DFT results

## Nb3SeI6 (Cm)
r2SCAN+rVV10 results
volume: 31 Å³/atom

## trigonal Sc2CBr2 (#164)
hybrid DFT (HSE06) results
calculated least direct gap: 2.02 eV

## orthorhombic K2NiSe2 (#72)
DFT (r2SCAN) results
formation energy: -1.0 eV/atom

## Sc3Pt2AuIn3 (P-62m)
DFT (r2SCAN) results
magnetic moment: 0.0 μB/atom